Calculated properties

formula	symmetry	functional	result
Ba3AsP2	P-62m	r²SCAN+rVV10	electron effective mass 0.41 electron masses
YAsS	Pnma, No. 62	r²SCAN	absorption of a small sphere in water (400 to 700 nm) 14 μm²/μm³; absorption of a small sphere in water (700 to 1350 nm) 3.4 μm²/μm³
CdCl2·H2O	Cmcm	r²SCAN+rVV10	field gradient Vzz (H) 3.65 ×10²¹ V/m²; field gradient's asymmetry (H) 0.10; quadrupole coupling size (H) 0.253 MHz; highest NQR line (H) 0.196 MHz; field gradient Vzz (Cl) -7.41 ×10²¹ V/m²; field gradient's asymmetry (Cl) 0.08
Sc2RhIrIn4	Amm2	r²SCAN	interband ε2 (0.5 eV) 49; interband ε2 (0.75 eV) 25; interband ε2 (1 eV) 15; interband ε2 (1.25 eV) 17; interband ε2 (1.5 eV) 20; interband ε2 (2 eV) 23
BaMgGaSn2	I-4m2, No. 119	r²SCAN	states at the Fermi level 0.50 per eV per atom
Y5Cu2Al	I4/mcm, No. 140	r²SCAN	field gradient Vzz (Cu) -3.40 ×10²¹ V/m²; field gradient's asymmetry (Cu) 0.52; quadrupole coupling size (Cu) 18.1 MHz; highest NQR line (Cu) 9.44 MHz; field gradient Vzz (Al) -0.67 ×10²¹ V/m²; field gradient's asymmetry (Al) 0.00
C24H24N6O8S2Zn	P-1, No. 2	r²SCAN+rVV10	elastic constant (C11) 32.3 GPa; elastic constant (C12) 19.1 GPa; elastic constant (C13) 29.7 GPa; elastic constant (C22) 34.1 GPa; elastic constant (C23) 14.8 GPa; elastic constant (C33) 137 GPa
Y3Rh9Ga3Si2	P-62m, No. 189	r²SCAN	shear modulus 62.1 GPa; Young's modulus 166 GPa; Poisson ratio 0.34; density 9.07 g/cm³; hydrostatic bulk modulus 170 GPa; universal anisotropy index 0.65